DFT results

r2SCAN+rVV10 gives a surface O atom (bonded to 2 Hf, and to B of the adsorbate; 0.2 Å below the adsorbate-free surface's top heavy atom) beside reacted B2H6 (rearranged) on hydroxylated monoclinic HfO2(001), with 7.6 bridging OH per nm² (coverage 0.95 per nm²) (remark: other products may be lower) a smallest bond length d(O–Hf) of 2.06 Å, a distance from O to its farthest bonded Hf neighbor of 2.10 Å and a d(O–B_ads) of 1.46 Å.